Calculated properties

r2SCAN with HSE06 band edges gives a Mg-on-In substitution in In2SnO5 (Cmcm) (under the most favorable growth conditions for the defect) a formation energy with the Fermi level at midgap of 1.37 eV.

r2SCAN with HSE06 band edges predicts that an O monovacancy in sillimanite (Al2SiO5) (Pnma) (Wyckoff 4c, x = 0.0, y = 0.25, z = 0.52, in the chemical potential limit that most favors the defect) (remark: further charges may be stable) has a formation energy with the Fermi level at midgap of 1.01 eV.

r2SCAN with HSE06 band edges predicts that a Si-on-Ga substitution in ordered In0.25Ga0.75N (Cm) (2a position, fractional coordinates 0.5, 0, 0.5, equilibrated with the crystal's decomposition phases) has a formation energy with the Fermi level at midgap of -0.47 eV.

r2SCAN+rVV10 with HSE06 band edges predicts that interstitial H in InAlSb2 (P-4m2) (in the growth that favours it most) has a formation energy with the Fermi level at midgap of 1.67 eV.

r2SCAN with HSE06 band edges predicts that an O-on-F substitution in Ba2BN2F (Pnma) (under the most favorable growth conditions for the defect) (remark: further charges may be stable) has a formation energy with the Fermi level at midgap of 0.74 eV.

r2SCAN with HSE06 band edges gives a Ge-on-As substitution in FeSi4As4 (P1) (1a site, fractional coordinates 0.33, 0.23, 0.77, growth limit where the defect forms most readily) (remark: further charges may be stable) a formation energy with the Fermi level at midgap of 0.91 eV.

r2SCAN+rVV10 with HSE06 band edges predicts that a Tm monovacancy in thulium oxyiodide (P4/nmm) (under the most favorable growth conditions for the defect) (remark: further charges may be stable) has a formation energy with the Fermi level at midgap of 3.32 eV.

r2SCAN with HSE06 band edges gives a Mg monovacancy in Mg3Al14O24 (Cm) (2a site, fractional coordinates 0.51, 0, 0.76, growth limit where the defect forms most readily) a formation energy with the Fermi level at midgap of 0.71 eV.

r2SCAN with HSE06 band edges predicts that a K-on-Ba substitution in dibarium silicide (Pnma) (Wyckoff 4c, x = 0.02, y = 0.25, z = 0.17, in the chemical potential limit that most favors the defect) has a formation energy with the Fermi level at midgap of 0.69 eV.

r2SCAN with HSE06 band edges gives S vacancy in Ag2Sc2HfS6 (P-31m) (in the growth that favours it most) (remark: further charges may be stable; The perfect crystal gains by a distortion that a defect or a carrier set off in another calculation, so it is probably unstable at 0 K, and these numbers are for the undistorted form) a formation energy with the Fermi level at midgap of 2.50 eV.

r2SCAN with HSE06 band edges predicts that the H interstitial in magnesium silicide (Fm-3m) (under the most favorable growth conditions for the defect) (remark: further charges may be stable) has a formation energy with the Fermi level at midgap of 1.44 eV.

r2SCAN+rVV10 with HSE06 band edges gives interstitial Te in Mg2TeS (P3m1) (in the growth that favours it most) a formation energy with the Fermi level at midgap of 1.79 eV.

r2SCAN with HSE06 band edges gives N on S's site in Zn2TeS (Cm) (site 2a at 0.18 0 0.05, in the growth that favours it most) a formation energy with the Fermi level at midgap of 1.24 eV.

r2SCAN with HSE06 band edges predicts that interstitial S in AgInS2 (Pna21) (in the growth that favours it most) has a formation energy with the Fermi level at midgap of 1.29 eV.

r2SCAN with HSE06 band edges predicts that an Y-on-La antisite in LaY3O6 (C2) (2a site, fractional coordinates 0, 0, 0, growth limit where the defect forms most readily) (remark: further charges may be stable; Its formation energy is below zero at every Fermi level, so either the crystal takes up this defect in bulk, or a competing phase that would limit it isn't listed) has a formation energy with the Fermi level at midgap of -0.14 eV.

r2SCAN+rVV10 with HSE06 band edges predicts that the H interstitial in Cs3Tb2DyS6 (C2/m) (under the most favorable growth conditions for the defect) has a formation energy with the Fermi level at midgap of 1.49 eV.